Computed values

## čejkaite (tetrasodium uranyl tricarbonate) (space group Cc)
r2SCAN results
largest ωLO among the polar modes: 1648 1/cm

## barium arsenide (BaAs2) (space group Pc), mobile holes (h⁺)
r²SCAN + spin-orbit coupling results
remark: The undoped crystal's own electrons and holes change the coefficient by 10 μV/K or more up to 10¹⁹ per cm³ at 600 K and up to 10²⁰ at 900 K, and the second set's often at heavier doping and lower temperature too. Those values, of which some even have their sign reversed, hang on the gap, and on giving electrons and holes the same relaxation time. r2SCAN usually makes a gap too narrow. HSE06 gives these bands a gap of 0.82 eV
thermopower S with 1e+18 carriers/cm³ at 600 K: 43 uV/K
thermopower S with 1e+19 carriers/cm³ at 600 K: 498 uV/K
thermopower S with 1e+20 carriers/cm³ at 600 K: 335 uV/K
thermopower S with 1e+21 carriers/cm³ at 600 K: 142 uV/K

## KLaPdO3 (space group C2/m)
r2SCAN results
electron Fröhlich coupling constant: 2.25
e⁻ polaron binding energy: 106 meV
e⁻ polaron eff. mass: 1.2 m0
hole Fröhlich coupling constant: 4.91
Eb (hole polaron): 252 meV
average ħω_LO: 46 meV

## Hf2TiS6 (space group C2/m), holes
HSE06 + spin-orbit coupling results
thermopower S with 1e+18 carriers/cm³ at 600 K: 659 uV/K
thermopower S with 1e+19 carriers/cm³ at 600 K: 461 uV/K
thermopower S with 1e+20 carriers/cm³ at 600 K: 265 uV/K
thermopower S with 1e+21 carriers/cm³ at 600 K: 97 uV/K

## barium calcium magnesium phosphide (BaCaMgP2) (space group Cmc21), at 300 K
r²SCAN+rVV10 results
a-axis lattice thermal conductivity of a single 100 nm grain: 2.7 W/(m·K)
intragrain lattice thermal conductivity along b for a grain size of 100 nm: 1.2 W/(m·K)
c-axis lattice thermal conductivity of a single 100 nm grain: 1.9 W/(m·K)

## Cu2Ga2Se3S (space group C2), electron transport
HSE06 + spin-orbit coupling results
thermopower S with 1e+18 carriers/cm³ at 300 K: -241 uV/K
thermopower S with 1e+19 carriers/cm³ at 300 K: -87 uV/K
thermopower S with 1e+20 carriers/cm³ at 300 K: -24 uV/K

## BaCaAg2P2 (space group P-3m1)
r2SCAN results
√⟨u_c²⟩ of P at 298 K: 0.129 Å
√⟨u_⊥c²⟩ of P at 298 K: 0.086 Å

## MoSi2-type Ti2Pd (space group I4/mmm), at 600 K
r2SCAN results
cubic-to-harmonic force ratio in percent at classical thermal displacements: 17
four-phonon share of heat-carrying phonon scattering in per cent: 15
coherence contribution to lattice thermal conductivity in percent: 3